Calculated properties

## EuGeN2 [I-42d]
r2SCAN shifted to the HSE06 gap results
long-wavelength refractive index: 2.46
ion-clamped dielectric constant: 6.06
refractive index at 589 nm: 2.68
birefringence Δn at long wavelengths: 0.157
birefringence value (Δn) at λ = 589 nm: 0.212
absorption threshold for vertical transitions at α = 1 μm⁻¹: 2.66 eV

## Ga$_5$CuS$_8$ [C2, monoclinic]
r2SCAN shifted to the HSE06 gap results
long-wavelength refractive index: 2.41
ion-clamped dielectric constant: 5.83
refractive index at 589 nm: 2.56
birefringence Δn at long wavelengths: 0.014
birefringence value (Δn) at λ = 589 nm: 0.037
absorption threshold for vertical transitions at α = 1 μm⁻¹: 2.78 eV

## NbTiO$_4$ [P$\bar{1}$, triclinic]
r2SCAN+U shifted to the HSE06 gap results
long-wavelength refractive index: 2.36
ion-clamped dielectric constant: 5.57
refractive index at 589 nm: 2.72
birefringence Δn at long wavelengths: 0.197
birefringence value (Δn) at λ = 589 nm: 0.451
absorption threshold for vertical transitions at α = 1 μm⁻¹: 2.10 eV

## BaBi2Ga2O7 [C2]
r2SCAN shifted to the HSE06 gap results
long-wavelength refractive index: 1.93
ion-clamped dielectric constant: 3.73
refractive index at 589 nm: 1.99
birefringence Δn at long wavelengths: 0.083
birefringence value (Δn) at λ = 589 nm: 0.098
Abbe number V$_d$: 23